Calculated properties

With PBE, we obtain for Sc5Al2N7 (R-3m, no. 166) (-1% uniaxial strain parallel to [0001]) a calculated minimum direct band gap of 1.327 eV. Calculations on CaCd2ZnO4 (P3m1, no. 156) with HSE06@PBE yield a calculated minimum direct band gap of 1.799 eV. When GeO2 (P3221) is measured, the band gap is 6.6 eV (hexagonal, quartz type). Calculations on alpha-quartz GeO2 (P3_221, no. 154) with GW (G0W0@PBE) yield a calculated minimum direct band gap of 6.025 eV. Calculations on SiZrO4 (Cmmm, no. 65) with PBEsol yield a calculated minimum direct band gap of 1.261 eV. With HSE06@PBE, we obtain for CsCaI2Br (Pmmm, no. 47) a calculated minimum direct band gap of 4.774 eV. With r²SCAN, we obtain for KLiTaNbO6 (R3, no. 146) a calculated minimum direct band gap of 3.057 eV. In the lab, unstrained HfO2 (phase not stated) shows a smallest direct gap of 5.9 eV. With PBE, we obtain for cotunnite HfO2 (biaxially strained by +2% in the (010) plane, cell otherwise fixed) a calculated minimum direct band gap of 3.249 eV. Calculations on Cd3In2GeO8 (Cm, no. 8) (same cell size and shape as Cd3In2SiO8) with HSE06@PBE yield a calculated minimum direct band gap of 1.570 eV.